Simulation summary

Formula  Space group  Functional  Result
orthorhombic La<sub>2</sub>Fe<sub>5</sub>B<sub>4</sub>  Fmmm  r2SCAN meta-GGA  ρ × λ (worst axis) 42.0 ×10⁻¹⁶ Ω m²; transport spin polarisation 6 %
rhombohedral NiPt<sub>3</sub>B  R-3m  r2SCAN meta-GGA  ρ × λ (worst axis) 22.8 ×10⁻¹⁶ Ω m²
orthorhombic La<sub>6</sub>Mg<sub>5</sub>Ag  Cmmm  r2SCAN meta-GGA  ρ × λ (worst axis) 24.2 ×10⁻¹⁶ Ω m²
tetragonal YZrPb  P4/nmm  r2SCAN meta-GGA  ρ × λ (worst axis) 83.2 ×10⁻¹⁶ Ω m²
tetragonal GdMg  P4/mmm  r2SCAN meta-GGA  ρ × λ (worst axis) 28.1 ×10⁻¹⁶ Ω m²
trigonal BaYbZn<sub>2</sub>Sn<sub>2</sub>  P-3m1  r2SCAN meta-GGA  ρ × λ (worst axis) 75.0 ×10⁻¹⁶ Ω m²
Ru₂ErGe₂  I4/mmm  r2SCAN meta-GGA  ρ × λ (worst axis) 19.0 ×10⁻¹⁶ Ω m²
orthorhombic Fe<sub>2</sub>RhPt  Pmmm  r2SCAN meta-GGA  ρ × λ (worst axis) 20.5 ×10⁻¹⁶ Ω m²